Q: What does scalar-relativistic r²SCAN give for an isolated pair of neutral Sc and Hg atoms (lowest electronic state found, spin-unrestricted)?
A: The ⟨S²⟩ at 0.3 Å is 3.76, the ⟨S²⟩ at 0.35 Å is 0.75, the ⟨S²⟩ at 0.4 Å is 0.76, the ⟨S²⟩ at 0.45 Å is 0.77, the ⟨S²⟩ at 0.5 Å is 3.76 and the ⟨S²⟩ at 0.6 Å is 8.75.

Task: estimate the scalar-relativistic r²SCAN result for a neutral Be atom interacting with a neutral Zr atom in vacuum (lowest electronic state found, spin-unrestricted).
Answer: ⟨S²⟩ at 0.8 Å 0.00, ⟨S²⟩ at 0.9 Å 0.00, ⟨S²⟩ at 1 Å 0.00, ⟨S²⟩ at 1.1 Å 0.00, ⟨S²⟩ at 1.2 Å 0.00 and ⟨S²⟩ at 1.3 Å 0.00